{"formula": "AgGeO₅Sb", "sg": "C2/c, No. 15", "case": "Si-on-Sb substitution", "xc": "r2SCAN with HSE06 band edges", "remark": "further charges may be stable", "zero phonon line (electron capture at charge 0) [eV]": 0.90, "relaxation energy (electron capture at charge 0) [eV]": 0.76, "mean phonon energy (electron capture at charge 0) [meV]": 56, "lower bound on the Huang Rhys factor (electron capture at charge 0)": 13.7, "classical barrier to nonradiative capture (electron capture at charge 0) [eV]": 0.01}
{"formula": "AsMgPSn", "sg": "I2₁2₁2₁, No. 24", "case": "Mg vacancy", "xc": "r2SCAN+rVV10 with HSE06 band edges", "zero phonon line (hole capture at charge -1) [eV]": 1.06, "relaxation energy (hole capture at charge -1) [eV]": 0.45, "emission peak if radiative (hole capture at charge -1) [eV]": 0.61, "emission width at 300 K (hole capture at charge -1) [eV]": 0.36}
{"formula": "MgHgSn2P4", "sg": "I-4", "case": "Sn vacancy, site 2d at 0 0.5 0.75", "xc": "r2SCAN+rVV10 with HSE06 band edges", "zero phonon line (electron capture at charge +1) [eV]": 1.04, "relaxation energy (electron capture at charge +1) [eV]": 0.17, "mean phonon energy (electron capture at charge +1) [meV]": 34, "lower bound on the Huang Rhys factor (electron capture at charge +1)": 4.9, "classical barrier to nonradiative capture (electron capture at charge +1) [eV]": 1.14, "emission peak if radiative (electron capture at charge +1) [eV]": 0.87}
{"formula": "CuGeLa₃Se₇", "sg": "P6₃, No. 173", "case": "La vacancy", "xc": "r2SCAN+rVV10 with HSE06 band edges", "remark": "further charges may be stable", "zero phonon line (electron capture at charge -2) [eV]": 1.09, "relaxation energy (electron capture at charge -2) [eV]": 0.23, "mean phonon energy (electron capture at charge -2) [meV]": 18, "lower bound on the Huang Rhys factor (electron capture at charge -2)": 12.7, "classical barrier to nonradiative capture (electron capture at charge -2) [eV]": 0.82, "emission peak if radiative (electron capture at charge -2) [eV]": 0.86}